DFT results

| formula | space group | system | theory | remark | result | observed |
|---|---|---|---|---|---|---|
| tetragonal ordered Hf₀.₅Ti₀.₅Zn | #123 | - | r²SCAN | - | D(E) averaged from about 0.4 eV below to about 0.4 eV above EF 0.791 states/eV per atom; highest Γ-point phonon frequency of the simulation cell 267.4 1/cm | - |
| hexagonal ScInO₂ | #194 | - | r²SCAN | - | E_f -2.6 eV atom⁻¹ | - |
| orthorhombic ordered CaZn₂Si₀.₅Ge₁.₅ | #38 | - | r²SCAN | - | density 5.184 g/cm3; mean nearest-neighbour distance 2.619 angstrom; lattice parameter a 6.010 angstrom; b 5.998 angstrom; lattice parameter c 10.44 angstrom; mean Si–neighbor distance (5 nearest neighbors) 2.476 angstrom | - |
| CaLaAgS3 | P21/m | - | GGA-PBEsol | - | E_f -1.7 eV atom⁻¹ | - |
| monoclinic ordered Ga₀.₅Al₀.₅P | #12 | - | PET-OMAD-S (machine-learned potential) | - | E_f -0.3 eV atom⁻¹ | - |
| tetragonal CrMoIr₈ | #83 | - | GGA-PBEsol | - | cell volume per atom 14 Å3/atom | - |
| rhombohedral ordered MgS₀.₈Se₀.₂ | #160 | - | GGA-PBEsol | - | softest optical mode frequency at q = 0 (negative if unstable) 40.79 1/cm | - |
| 2H-tungsten(IV) sulfide | #194 | - | rev-vdW-DF2 | - | calculated minimum direct band gap 1.792 eV | smallest direct gap = 1.98 eV (300 K, A exciton transition energy, exciton binding not added) |
| RbCaIrH6 | F-43m | - | LDA | - | softest optical mode frequency at q = 0 (negative if unstable) 105.0 1/cm; direction-averaged optical dielectric constant 3.964; direction-averaged n(0) 1.991; linear birefringence (e-ray index minus o-ray index) 0.000 | - |
| AlB2-type ScZn₂ | - | - | r²SCAN | - | c-axis resistivity scaling figure of merit (ρ0λ) 6.778 10⁻¹⁶ Ω m² | - |
| rhombohedral Ni₃Zn₃Ga | #166 | - | HSE | without LO-TO splitting | highest phonon wavenumber at q = 0 (without LO–TO splitting) 277 1/cm | - |
| PdFeOTe | P4/nmm | at 3 GPa | r²SCAN | doubtful: this method may have relaxed the cell to another structure than the given one | total magnetic moment per atom 1.1 μB/atom | - |
| trigonal MgZn₅Te₆ | #156 | - | GLLB-SC | - | mh* (harmonic average over directions) 0.282 m0 | - |
| monoclinic YCuS₂ | #10 | - | M05 | - | calculated minimum direct band gap 3.367 eV | - |
| cubic NdNi₄Ag | #216 | - | OFR2 | - | E_f -0.2 eV atom⁻¹ | - |
| half-Heusler VCoGe | - | - | LDA | - | electron effective mass 0.36 m0 | - |